{"compound": "the reaction CH3NH2* → CH3NH* + H* on Al-terminated D023-ZrAl3(110)", "method": "harmonic transition-state theory on RPBE//rev-vdW-DF2", "remark": "a stray imaginary mode, so a lower structure may lie near", "log10 of the forward rate constant in s⁻¹ (200 °C)": 3.8, "log10 of the forward rate constant in s⁻¹ (300 °C)": 5.6, "log10 of the forward rate constant in s⁻¹ (400 °C)": 6.8, "log10 of the backward rate constant in s⁻¹ (300 °C, per site at unit coverages)": -0.6, "log10 of the reaction probability per collision from the gas (300 °C)": -5.8}
{"compound": "non-crystalline In-Ga oxide of metal composition In:Ga = 1:5", "system": "O atom (bonded to 1 In and 2 Ga; 3.97 Å from the defect) at interstitial H (charge +1; as a hydroxyl; nearest metals Ga at 2.4 Å, Ga at 2.5 Å, Ga at 2.6 Å, In at 2.8 Å and Ga at 2.8 Å)", "method": "LAK on r2SCAN geometries", "remark": "such values missed their lab check; a learned potential made the glass; the sign means little, as η is near 1", "quadrupole coupling C_Q of ¹⁷O [MHz]": -4.06}
{"compound": "GaN", "system": "manganese-zinc pair (Mn_Ga–Zn_Ga), charge +1, spin 1, about Cs symmetry, nucleus: Ga with 4 N at 1.92 to 2.03 Å, 3.2 Å from the atom with the most spin, mean of 2 alike", "method": "HSE06 hybrid DFT", "remark": "the isotropic part lacks core polarization", "principal ⁶⁹Ga hyperfine value (smallest in size) [MHz]": 23.4, "principal ⁶⁹Ga hyperfine value (middle in size) [MHz]": 23.7, "principal ⁶⁹Ga hyperfine value (largest in size) [MHz]": 29.1}
{"compound": "amorphous phase of In-Ga-Zn-O with 1:4:1 cation stoichiometry", "system": "In atom (neighbours O at 2.03, 2.05, 2.07 and 2.07 Å; nearest metal Ga at 3.15 Å; 4.77 Å from the defect) at an O vacancy (charge +1; the missing O was bonded to 3 Ga; nearest metals Ga at 1.8 Å, Ga at 2.1 Å, Ga at 3.0 Å, Zn at 3.1 Å and Ga at 3.5 Å)", "method": "HSE06 on r2SCAN geometries", "remark": "a learned potential made the glass; this form is never the stable one in HSE06", "net s spin on the atom (in its PAW sphere) [electrons]": 0.006, "net p spin on the atom (in its PAW sphere) [electrons]": 0.003, "net d spin on the atom (in its PAW sphere) [electrons]": 0.000}
{"compound": "AsGa", "system": "boron-vacancy pair (B_Ga–V_As), charge 0, spin 1/2, about Cs symmetry, nucleus: Ga with 4 As at 2.44 to 2.49 Å, 3.9 Å from the atom with the most spin, mean of 2 alike", "method": "HSE06 hybrid DFT", "remark": "this charge is never the stable one", "net spin on the atom (in its Voronoi cell) [electrons]": 0.007, "net s spin on the atom (in its PAW sphere) [electrons]": 0.004, "net p spin on the atom (in its PAW sphere) [electrons]": 0.003}
{"compound": "4H-SiC", "space_group": "P63mc", "system": "interstitial Al, 4H polytype, charge +1, no free-carrier scattering, 1e20 defects/cm³, averaged over directions", "method": "r2SCAN + T-matrix and Boltzmann transport", "remark": "this method missed its lab check on dopants that give free carriers; the defect's scattering is probably a little low", "lattice thermal conductivity at 300 K (with only the defect's force-constant change, as if it had no mass) [W/(m K)]": 226}
{"compound": "near-interface Al_Si in the SiO2/Si3N4 system", "system": "1.1 Å from interface 2 in a-SiO2, coordinated by 1 N and 3 O", "method": "HSE06 hybrid DFT", "remark": "one site in one model", "net spin moment (charge state 0) [μB]": 1, "length of the Al atom's shortest bond, to O (charge state 0) [Å]": 1.714, "intrinsic atomic orbital (IAO) charge of the Al atom (charge state 0) [e]": 1.33, "largest Hirshfeld spin of one atom, on N (charge state 0) [μB]": 0.60}
{"compound": "Ga substituting for one Si atom at a depth of 5.0 Å in Si/Ti-terminated TiSi(210)", "system": "axis convention b < c < a", "method": "rev-vdW-DF2", "height of Ga above the clean surface's top atoms [Å]": -4.97, "displacement of Ga from the lattice site [Å]": 0.05, "distance from Ga to the nearest Si [Å]": 2.43, "distance from Ga to the nearest Ti [Å]": 2.57, "Bader charge of Ga [e]": -0.89, "largest displacement of a host atom [Å]": 0.07}
{"compound": "Si(OH)3–CH3 + H3O⁺(aq) (Si–C acid hydrolysis, low-k OSG cluster model)", "system": "2 more waters included explicitly, 1 mol dm⁻³ etchant, proceeds dissociatively", "method": "ωB97M-V/SMD//B3LYP-D4", "remark": "this method missed its lab check; probably too high, as the hydronium must stay beside the bond", "Gibbs energy of the reactant complex relative to the separated reactants (25 °C) [kJ/mol]": 23.5, "Gibbs energy of the first transition state relative to the separated reactants (Si-C breaks and H transfer, 25 °C) [kJ/mol]": 164.0, "Gibbs energy of the first intermediate relative to the separated reactants (with the bond broken and nothing in its place, 25 °C) [kJ/mol]": 124.8, "Gibbs energy of the second intermediate relative to the separated reactants (with the bond broken and nothing in its place, 25 °C) [kJ/mol]": 137.3, "Gibbs energy of the third transition state relative to the separated reactants (Si-O forms and 2 H transfers, 25 °C) [kJ/mol]": 145.6, "Gibbs energy of the product complex relative to the separated reactants (25 °C) [kJ/mol]": -54.3}
{"compound": "reaction Cu(hfac)(cod)* → Cu(CF3C(O)CC(CF3)O)(cod)* + H* on Al-terminated θ-CuAl2(001) precovered with 13.7 H per nm²", "system": "1.83 nm² cell, cod: 1,5-cyclooctadiene, hfac: hexafluoroacetylacetonate", "method": "rev-vdW-DF2", "remark": "this method missed its lab check on clean surfaces' barriers; the surface itself rearranges; the layer rearranges into a higher form than its reference, and a lower one may exist; an adsorbed state may be short-lived; it may split as it lands; may include a further rebuilding of the surface", "activation barrier from the adsorbed reactant [eV]": 2.99}
{"compound": "non-crystalline In-Zn oxide of metal composition In:Zn = 1:1", "system": "O atom (bonded to 2 In and 2 Zn; 2.65 Å from the defect) at an O vacancy with one H 3.4 Å away (charge -1; as H on metal; the missing O was bonded to 3 In and 1 Zn; the metals nearest to the vacant site are Zn at 1.6 Å, In at 1.9 Å, In at 1.9 Å, In at 2.8 Å and In at 3.4 Å)", "method": "LAK on r2SCAN geometries", "remark": "such values missed their lab check; a learned potential made the glass; it may ionize in a larger cell; metals trap two of the electrons, and in HSE06 such forms are almost never as stable as charge +1", "quadrupole coupling C_Q of ¹⁷O [MHz]": 1.89}
{"compound": "ZrO2 (polar orthorhombic, No. 29) doped with Y and V on 6.25% and 6.25% of the cation sites respectively", "system": "zero pressure, single Zr28Y2V2O64 SQS realization, uniform (no nucleation or domain walls) switching through the tetragonal phase", "method": "DFT (PBEsol)", "remark": "the same calculation in r2SCAN+rVV10 missed its lab check; probably an upper bound; real films switch at far lower fields", "intrinsic coercive field from the path's steepest slope (forward) [MV/cm]": 9.7, "intrinsic coercive field from the path's steepest slope (backward) [MV/cm]": 10.2}
{"compound": "amorphous In-Ga-Zn oxide (In:Ga:Zn = 2:1:2)", "system": "Zn atom (bonded to 4 O; to 5 O without the defect; 3.65 Å from the defect) at an O vacancy (charge +2; the missing O was bonded to 1 In, 1 Ga and 1 Zn; nearest metals Zn at 2.7 Å, Zn at 2.7 Å, Ga at 2.8 Å, In at 3.1 Å and Ga at 3.6 Å)", "method": "LAK on r2SCAN geometries", "remark": "such values missed their lab check; a learned potential made the glass; includes a lasting rearrangement of the glass; the sign means little, as η is near 1", "quadrupole coupling C_Q of ⁶⁷Zn [MHz]": 17.5}
{"compound": "tetragonal-phase HfO2 (P42/nmc) with substitutional carbon on 3.12% of the anion sublattice and 3.12% of oxygen sites left empty as compensating vacancies", "system": "variable-cell relaxation to zero stress, Hf32C2O60 supercell", "method": "r2SCAN+rVV10", "remark": "the tetragonal cell is distorted, and is tetragonal only on average", "volume per cation site [Å³]": 33.07}
{"compound": "OZn", "system": "copper-sodium pair (Cu_Zn–Na_Zn), charge -1, spin 1/2, about Cs symmetry, nucleus: O with 4 Zn at 1.97 to 1.99 Å, 4.92 Å from the atom with the most spin, mean of 2 alike", "method": "r2SCAN on HSE06 geometries", "quadrupole coupling eQVzz/h of ¹⁷O [MHz]": 0.13, "net spin on the atom (in its Voronoi cell) [electrons]": 0.004}
{"compound": "CHf", "space_group": "Fm-3m, cubic", "system": "indium diffusion via vacancies, on the Hf sublattice, in a pair with one Hf vacancy", "method": "optB86b-vdW on r2SCAN geometries", "remark": "not checked against measurements; a lower resting form isn't counted; a lower path may be missing; activation energies built on it missed their lab check", "migration barrier (in all three dimensions) [eV]": 5.12, "top of the highest hop in which the guest moves (above the lowest guest-vacancy pair) [eV]": 2.92}